Computed values

We ran PBE0-D3(BJ)//ωB97X-D3(BJ) on gaseous Rh(OH)2F4 (remark: the doublet is spin-contaminated, so the true gap may be twice this) and found that its doublet-minus-quartet energy is 21.0 kJ/mol.
When the C_{B}–V_{B} center in hexagonal BN (at the measured lattice, charge 0, spin 1, about Cs symmetry, nucleus: N with 3 B at 1.44 to 1.46 Å, 2.39 Å from the atom with the most spin) is calculated with HSE06 (remark: not fully relaxed), the isotropic hyperfine parameter A_iso of ¹⁴N is 6.77 MHz, the ¹⁴N dipolar HFCC A_dip (A∥ = A_iso + 2A_dip) is 1.27 MHz, the site spin magnetisation (Voronoi-cell integration) is 0.039 electrons, the Ns↑ − Ns↓ in the atom's PAW sphere is 0.005 electrons and the site-projected net spin of p character (PAW sphere) is 0.030 electrons.
When the gas-phase insertion TS for GeH₄ + SiF₂ → GeH₃SiHF₂ (singlet path) is calculated with ωB97X-D3(BJ), the magnitude of the imaginary wavenumber is 653 cm^-1 and the Σq_Hirshfeld (atoms of reactant 1) is 0.11 e.
We ran HSE06 (partly with r²SCAN force constants) + T-matrix and Boltzmann transport on the point defect Al_{Si} in β-Si₃N₄ (space group P6₃/m, No. 176) (neutral, 1 unpaired electron, 1e20 defects/cm³) (remark: the same calculation in r2SCAN missed its lab check; leaves out scattering by the defect's spin or reorientation; this method makes the pure crystal's conductivity far too high) and found that its average inverse relaxation time for phonon-defect scattering at 2 THz (force-constant change ΔK only) is 0.58 ns⁻¹, its average inverse relaxation time for phonon-defect scattering at 3 THz (force-constant change ΔK only) is 5.7 ns⁻¹, its average inverse relaxation time for phonon-defect scattering at 4 THz (force-constant change ΔK only) is 10 ns⁻¹, its average inverse relaxation time for phonon-defect scattering at 6 THz (force-constant change ΔK only) is 79 ns⁻¹, its average inverse relaxation time for phonon-defect scattering at 8 THz (force-constant change ΔK only) is 130 ns⁻¹ and its average inverse relaxation time for phonon-defect scattering at 12 THz (force-constant change ΔK only) is 110 ns⁻¹.
We ran PBEsol on r²SCAN+rVV10 geometries on a t-Hf₀.₅Zr₀.₅O₂ (110) slab in vacuum (P42/nmc, 6 cation layers) (indexed on a 3.6 × 3.6 × 5.2 Å cell, Hf and Zr in alternate planes, with 2 HF taken up on each face per 26 Å² cell) (remark: not checked against measurements; the bare film is only metastable; it may have no barrier to the lower form; only metastable) and found that its mean HF uptake energy per molecule, relative to the adsorbate-free film (negative if downhill) is -2.322 eV.
When the etch step (*Ge)(*Si)(*SiCl)GeCl + Cl(g) → (*Ge)(*SiCl)GeCl2 + *Si• (Cl• breaking the Ge-Si back bond, from the Ge side) on Si0.5Ge0.5(100)-(2×1), with one Cl on each dimer atom (at a site where one Ge atom starts bonded to Cl at 2.16, Si at 2.41, Si at 2.47, Ge at 2.44 Å, 1.22 nm² cell) is calculated with rev-vdW-DF2//r²SCAN+rVV10 (remark: not checked against measurements; its electronic state is in doubt; one random arrangement of the alloy; other bonds change too; without the halogen atom's spin-orbit coupling), the energy of the product relative to the separated reactants is -1.33 eV.
When an H atom (of a hydroxyl; nearest O at 0.968 and 2.42 Å; its O has Zn at 1.94 Å (which has 4 O), Zn at 2.08 Å (4 O), Zn at 2.20 Å (4 O)) at interstitial H (charge +1; as a hydroxyl; nearest metals Zn at 2.3 Å, Zn at 2.4 Å, Zn at 2.4 Å, Zn at 2.6 Å and Ga at 3.6 Å) in a-GaZnO (Ga:Zn = 1:1) is calculated with HSE06 on r²SCAN geometries (remark: such values missed their lab check, which had only other elements; a learned potential made the glass), the nuclear quadrupole coupling constant C_Q of ²H is 0.296 MHz and the asymmetry parameter of the nuclear quadrupole interaction is 0.05.
When the reaction O-Ti(C5H5)(NMe2)2* + NH3 → O-Ti(C5H5)(NH2)(NMe2)* + HNMe2 (co-reactant's ligand exchange; following O-H* + TiCp(NMe2)3 → O-Ti(C5H5)(NMe2)2* + HNMe2; the grafted Ti is bonded to one O of the surface) on α-cristobalite SiO₂(101) with a single-silanol density of 4.9 nm⁻² (1.63 nm² cell) is calculated with r²SCAN+rVV10, the shift in the cell's dipole toward the vacuum after the step and purge of any gaseous product, referenced to the pre-step surface is 0.26 e Å.
We ran PW6B95-D3(BJ)//ωB97X-D3(BJ) on the gas-phase silylation MoCp2Cl2 + SiH4 → Mo(SiH3)Cp2Cl + HCl (remark: not checked against measurements) and found that its enthalpy of reaction at 298 K is 11.4 kJ/mol.
When a Zn atom (bonded to 6 O at 1.97 to 2.37 Å) in amorphous Ga-Zn oxide (Ga:Zn = 2:1) (defect-free, quenched sample 3) is calculated with HSE06 on r²SCAN geometries (remark: such values missed their lab check; a learned potential made the glass), the ⁶⁷Zn NMR quadrupolar coupling parameter C_Q is 12.3 MHz.
When the C_{As}–Ga_{As} center in cubic GaAs (charge +1, Cs symmetry, local vibrational mode: the 3rd highest of 3, mainly a stretch of Ga-C) is calculated with RPBE at r²SCAN's lattice (remark: the structure may be metastable in r2SCAN; the ground state's spin is unsure), the harmonic wavenumber for a supercell of 64 lattice sites with single-k-point sampling is 563 cm^-1.
When the ligand transfer F* + SiHCl(CH3)2 → Cl* + SiHF(CH3)2, which hands Cl to a top Ga atom (originally bonded to 3 N and 3 F) on (0001) surface of GaN with an F : top-Ga ratio of 3 : 4 (1.40 nm² cell) is calculated with transition-state theory on rev-vdW-DF2//r²SCAN+rVV10 (remark: r2SCAN+rVV10 missed its lab check on barriers; a barrierless path may exist; a higher saddle may lie on the way; the polar slab has an unscreened field; the products lie above the transition state), the lg(k/s⁻¹) at 150 °C, reactant already adsorbed is 6.1, the lg(k/s⁻¹) at 250 °C, reactant already adsorbed is 7.2 and the lg(k/s⁻¹) at 350 °C, reactant already adsorbed is 8.0.
We ran DD-r²SCAN on the point defect P_{O} in wurtzite ZnO (space group P6₃mc, No. 186) (net spin 1 μB at charge +2 and 0 μB at charge +1) (remark: one charge is never the lowest (negative U); from an extrapolated curve; such barriers missed their lab check, and real ones can be far lower) and found that its classical barrier for hole capture at charge state +1 (configuration-coordinate diagram) is 0.20 eV.
We ran optB88-vdW//rev-vdW-DF2 on CpH* on RuAl(110) (Al/Ru termination) (remark: the same calculation in rev-vdW-DF2 missed its lab check on binding energies) and found that its adsorption free energy in the harmonic approximation at 200 °C and 10 Pa is -0.58 eV, its adsorption free energy in the harmonic approximation at 300 °C and 10 Pa is -0.30 eV and its adsorption free energy in the harmonic approximation at 400 °C and 10 Pa is -0.03 eV.
We ran r²SCAN+rVV10 on the reaction Cr(hfac)3* → Cr vacancy + Cr(hfac)3(g) at a top Cr atom (originally bonded to 5 F) on CrF3(01-12) at its fivefold site (1.27 nm² cell) (remark: not checked against measurements; a state may be metastable; crowded by its periodic images; includes a rearrangement of the surface) and found that its desorption energy (E_des) of the etch product is 3.38 eV.
We ran harmonic transition-state theory on r²SCAN+rVV10//rev-vdW-DF2 on the Al(CH₃)₃Cl* fragmentation step giving Al(CH₃)₂Cl* + CH₃* on an Rh(100) slab (remark: the same calculation in rev-vdW-DF2 missed its lab check on barriers; further bonds break past the saddle) and found that its log10 of the forward rate coefficient in s⁻¹ at 200 °C is 11.6, its log10 of the forward rate coefficient in s⁻¹ at 300 °C is 11.8, its log10 of the forward rate coefficient in s⁻¹ at 400 °C is 11.9 and its log10 of the reverse rate coefficient in s⁻¹ per surface site at 300 °C, for unit coverages of the reacting species is -1.8.